| formula | system | theory | remark | shortest nonbonded distance from adsorbate Si to surface O [Å] | largest change in Si-H bond length on adsorption [Å] |
|---|---|---|---|---|---|
| SiH4 adsorbed on amorphous SiO2 with 4.1 F per nm² | coverage 0.69 per nm², intact | r²SCAN+rVV10 | one small patch, and a learned potential made the glass; the surface is metastable, as it has a lower form | 3.23 | -0.003 |